First-principles data

CoAl3O6 (space group R3, no. 146), temperature: 300, grain: 20, mass of: Co, mass: 27.0 by Boltzmann equation in r²SCAN, with Co's mass set to 27 → κl,avg (300 K, BTE, r2SCAN, mass of one element modified) 37.66 W/mK, largest principal value of the r2SCAN BTE lattice thermal conductivity tensor at 300 K with the mass of one element artificially altered 39.58 W/mK, minimum over directions of the lattice thermal conductivity κl at 300 K from r2SCAN Boltzmann transport with mass substitution on one element 36.70 W/mK, r2SCAN-BTE phonon thermal conductivity anisotropy factor (highest/lowest direction) at 300 K after changing the atomic mass of one element 1.08, r2SCAN BTE isotope-pure κph at T = 300 K, averaged over directions, with one element assigned a different mass 37.71 W/mK, average frequency-normalised phonon broadening at 300 K from Boltzmann transport in r2SCAN with a modified mass for one element 0.54 %
Li3MgHf8Zr4N16 (space group I4/mmm) by GGA-PBEsol → G 185 GPa, Young's modulus E 446 GPa